First-principles data

## zinc-blende InP (space group F-43m), P on In's site next to a vacancy of In, charge 0, spin 1/2, about Cs symmetry, nucleus: In with 4 P at 2.55 to 2.58 Å, 2.55 Å from the atom with the most spin, mean of 2 alike
DD-PBE0 on HSE06 geometries results
remark: a lower, rearranged state exists
net spin on the atom (in its Voronoi cell): 0.007 electrons

## diamond cubic Si, Sn–Cu defect pair (Sn(Si)–Cu(i)), charge 0, spin 1/2, about C2v symmetry, nucleus: Si with 4 Si at 2.36 to 2.38 Å and 1 Cu at 2.77 Å, 2.77 Å from the atom with the most spin
DD-PBE0 on HSE06 geometries results
remark: probably depends on the cell's size
net spin on the atom (in its Voronoi cell): 0.014 electrons

## HfO2 (space group Pca21), Ti on Hf's site, charge -1, spin 1/2, about C1 symmetry, nucleus: Hf with 7 O at 2.05 to 2.29 Å, 3.37 Å from the atom with the most spin
DD-PBE0 on HSE06 geometries results
remark: the electron may be partly the host's own
net spin on the atom (in its Voronoi cell): 0.002 electrons

## 4H-SiC (space group P63mc), Al on Si's site next to Cl on C's site, 4H polytype, charge -1, spin 1/2, on the hexagonal site of C and the quasi-cubic site of Si, about C1 symmetry, nucleus: Si with 4 C at 1.88 to 1.90 Å and 1 Si at 2.63 Å, 2.63 Å from the atom with the most spin
r²SCAN on HSE06 geometries results
net spin on the atom (in its Voronoi cell): 0.056 electrons

## hexagonal La2O3 (space group P-3m1, no. 164), substitutional Si impurity at the La site (Si(La)), charge 0, spin 1/2, about Cs symmetry, nucleus: La with 7 O at 2.35 to 2.76 Å, 4.06 Å from the atom with the most spin, mean of 2 alike
r²SCAN on HSE06 geometries results
remark: this charge is never the stable one; probably depends on the cell's size
net spin on the atom (in its Voronoi cell): 0.004 electrons

## monoclinic ZrO2 (space group P21/c), C on O's site next to Ti on Zr's site, charge +1, spin 1/2, on the O site with 3 Zr at a mean 2.09 Å, about C1 symmetry, nucleus: Zr with 7 O at 2.03 to 2.38 Å, 3.16 Å from the atom with the most spin
DFT-HSE06 results
remark: this charge is never the stable one
net spin on the atom (in its Voronoi cell): 0.018 electrons
net s spin on the atom (in its PAW sphere): 0.002 electrons
net p spin on the atom (in its PAW sphere): 0.001 electrons
net d spin on the atom (in its PAW sphere): 0.012 electrons

## α-Ge, substitutional Mg dopant (Mg(Ge)), at the measured lattice, charge -1, spin 1/2, about Cs symmetry, nucleus: Ge with 4 Ge at 2.42 to 2.45 Å, 2.42 Å from the atom with the most spin
PBEsol on HSE06 geometries results
remark: not fully relaxed; probably depends on the cell's size; sensitive to the k-mesh
net spin on the atom (in its Voronoi cell): 0.012 electrons

## HfZrO4 (space group Pc), Co on Hf's site, polar orthorhombic phase, Hf and Zr in alternate (001) planes, charge -1, spin 2, about C1 symmetry, nucleus: Hf with 7 O at 2.02 to 2.31 Å, 3.7 Å from the atom with the most spin
DFT-HSE06 results
net spin on the atom (in its Voronoi cell): 0.004 electrons
net p spin on the atom (in its PAW sphere): 0.001 electrons
net d spin on the atom (in its PAW sphere): 0.002 electrons

## rutile SnO2 (space group P42/mnm, no. 136), substitutional Mo impurity at the Sn site (Mo(Sn)), charge +1, spin 1/2, about D2h symmetry, nucleus: Sn with 6 O at 2.06 to 2.11 Å, 3.73 Å from the atom with the most spin, mean of 4 alike
DFT-HSE06 results
net spin on the atom (in its Voronoi cell): 0.004 electrons
net s spin on the atom (in its PAW sphere): 0.003 electrons
net p spin on the atom (in its PAW sphere): 0.002 electrons
net d spin on the atom (in its PAW sphere): 0.001 electrons

## sapphire (Al2O3), Ca–Si defect pair (Ca(Al)–Si(Al)), charge +2, spin 1, about C1 symmetry, nucleus: Si with 6 O at 1.80 to 1.84 Å, part of the defect, 5.28 Å from the atom with the most spin
DD-PBE0 on HSE06 geometries results
net spin on the atom (in its Voronoi cell): 0.000 electrons

## cubic Y2O3, Zr–vacancy defect pair (Zr(Y)–v(Y)), charge -1, spin 1/2, on the Y site with 6 O at a mean 2.28 Å and the Y site with 6 O at a mean 2.28 Å, about C1 symmetry, nucleus: Y with 6 O at 2.20 to 2.37 Å, 2.28 Å from the atom with the most spin
DFT-HSE06 results
remark: this charge is never the stable one
net spin on the atom (in its Voronoi cell): -0.009 electrons
net s spin on the atom (in its PAW sphere): -0.002 electrons
net p spin on the atom (in its PAW sphere): -0.005 electrons
net d spin on the atom (in its PAW sphere): -0.011 electrons
net f spin on the atom (in its PAW sphere): 0.001 electrons

## wurtzite GaN (space group P63mc), Fe on Ga's site next to In on Ga's site, charge 0, spin 5/2, about Cs symmetry, nucleus: Ga with 4 N at 1.94 to 1.96 Å, 3.19 Å from the atom with the most spin, mean of 2 alike
r²SCAN on HSE06 geometries results
net spin on the atom (in its Voronoi cell): 0.011 electrons

## wurtzite AlN (space group P63mc), O on N's site next to Zr on Al's site, charge -1, spin 1/2, about Cs symmetry, nucleus: Zr with 1 O at 2.11 Å and 4 N at 2.11 to 2.80 Å, part of the defect and with the most spin
DD-PBE0 on HSE06 geometries results
net spin on the atom (in its Voronoi cell): 0.503 electrons

## rutile TiO2, substitutional Os impurity at the Ti site (Os(Ti)), charge +3, spin 1/2, about D2h symmetry, nucleus: Ti with 6 O at 1.85 to 2.07 Å, 3.07 Å from the atom with the most spin, mean of 2 alike
PBEsol on HSE06 geometries results
net spin on the atom (in its Voronoi cell): 0.017 electrons

## zinc blende GaAs (space group F-43m, no. 216), Sn–vacancy defect pair (Sn(Ga)–v(Ga)), charge -1, spin 1/2, about C1 symmetry, nucleus: As with 4 Ga at 2.45 to 2.48 Å, 4.07 Å from the atom with the most spin, the lower in isotropic coupling's size of 2 such
DD-PBE0 on HSE06 geometries results
remark: probably depends on the cell's size; sensitive to the k-mesh
net spin on the atom (in its Voronoi cell): 0.036 electrons

## HfSiO4 (space group I41/amd), F on O's site next to Si on Hf's site, charge 0, spin 1/2, about C1 symmetry, nucleus: Si with 3 O at 1.70 to 1.75 Å, part of the defect and with the most spin
r²SCAN on HSE06 geometries results
net spin on the atom (in its Voronoi cell): 0.630 electrons

## 3C-GaP, Cd–Mg defect pair (Cd(Ga)–Mg(Ga)), charge -1, spin 1/2, about Cs symmetry, nucleus: P with 4 Ga at 2.36 to 2.37 Å, 7.72 Å from the atom with the most spin
DFT-HSE06 results
net spin on the atom (in its Voronoi cell): 0.031 electrons
net s spin on the atom (in its PAW sphere): 0.001 electrons
net p spin on the atom (in its PAW sphere): 0.020 electrons

## zinc-blende SiGe (space group F-43m), Ni on Si's site, an ordered alloy, charge -1, spin 1/2, about Cs symmetry, nucleus: Si with 4 Ge at 2.39 to 2.41 Å, 3.94 Å from the atom with the most spin, mean of 2 alike
DFT-HSE06 results
remark: not the lowest state that a search found; not HSE06's ground state
net spin on the atom (in its Voronoi cell): 0.029 electrons
net s spin on the atom (in its PAW sphere): 0.003 electrons
net p spin on the atom (in its PAW sphere): 0.007 electrons
net d spin on the atom (in its PAW sphere): 0.001 electrons

## β-Si3N4, substitutional Cd impurity at the Si site (Cd(Si)), charge 0, spin 1, about Cs symmetry, nucleus: Si with 4 N at 1.72 to 1.73 Å, 1.73 Å from the atom with the most spin
PBEsol on HSE06 geometries results
net spin on the atom (in its Voronoi cell): 0.002 electrons

## α-quartz SiO2, C–K defect pair (C(O)–K(i)), charge 0, spin 1/2, about C1 symmetry, nucleus: Si with 3 O at 1.61 to 1.62 Å and 1 C at 1.82 Å, 1.82 Å from the atom with the most spin
r²SCAN on HSE06 geometries results
net spin on the atom (in its Voronoi cell): 0.009 electrons

## diamond (C), As–C defect pair (As(C)–C(i)), charge 0, spin 1/2, about Cs symmetry, nucleus: C with 4 C at 1.38 to 1.55 Å, 1.38 Å from the atom with the most spin
r²SCAN on HSE06 geometries results
remark: its atoms moved far from the named sites
net spin on the atom (in its Voronoi cell): -0.002 electrons

## zircon (ZrSiO4), substitutional La impurity at the Zr site (La(Zr)), charge 0, spin 1/2, about C1 symmetry, nucleus: Si with 4 O at 1.61 to 1.66 Å, 2.86 Å from the atom with the most spin
PBEsol on HSE06 geometries results
remark: the defect's images may have set the spin's place
net spin on the atom (in its Voronoi cell): -0.002 electrons